DFT results

| Crystal | System | Functional | Remark | Result |
|---|---|---|---|---|
| amorphous Si3N4 with 4.3 NH2 and 4.3 NH per nm² | bis(ethylcyclopentadienyl)ruthenium adsorbed on a full inhibitor layer of 1,2-ethanedithiol (bound by ethanedithiol + NH2* → C2H5S2* + NH3; 3.4 per nm²), 1.16 nm² cell, gas at 10 Pa | transition-state theory on optB88-vdW//r²SCAN+rVV10 | not checked against measurements; crowded by its periodic images; one patch of a glass that a learned potential made; the reference layer relaxed to a lower form; the slab has a lower form; with estimated vibrations | log10 of the equilibrium fractional coverage by the intact molecule at 250 °C, ignoring reactions -6.0 |
| amorphous SiO2 with 4.1 OH/nm² | HfCl4 adsorbed on a full inhibitor layer of (dimethylamino)dimethyl(3,3,3-trifluoropropyl)silane (bound by SiMe2(C2H4CF3)(NMe2) + H* → SiC5H10F3* + C2H7N; 2.1 per nm²), less one molecule per cell,, 1.45 nm² periodic slab, gas held at 10 Pa | transition-state theory on optB88-vdW//r²SCAN+rVV10 | not checked against measurements; one patch of a glass that a learned potential made; the slab has a lower form; with estimated vibrations | log10 of the equilibrium fractional coverage by the intact molecule at 250 °C, ignoring reactions -4.0 |
| clean TiN(100) | bis(ethylcyclopentadienyl)ruthenium adsorbed on a full inhibitor layer of octylphosphonic acid (bound by OctPO3H2 → PC8H18O3* + ½ H2; 5.0 per nm²), 1.78 nm² periodic slab, gas held at 10 Pa | transition-state theory on rev-vdW-DF2//r²SCAN+rVV10 | not checked against measurements; its electronic state is in doubt; with estimated vibrations | log10 of the equilibrium fractional coverage by the intact molecule at 250 °C, ignoring reactions -11.0 |
| amorphous Al2O3 with 7.2 OH/nm² | MoCl5 adsorbed on a full inhibitor layer of benzoic acid (bound by PhCOOH + OH* → C7H5O2* + H2O; 4.5 per nm²), 1.11 nm² periodic slab, gas held at 10 Pa | transition-state theory on HSE06-D3(BJ)//r²SCAN+rVV10 | not checked against measurements; its electronic state is in doubt; one patch of a glass that a learned potential made; the slab has a lower form; with estimated vibrations | log10 of the equilibrium fractional coverage by the intact molecule at 400 °C, ignoring reactions -9.8 |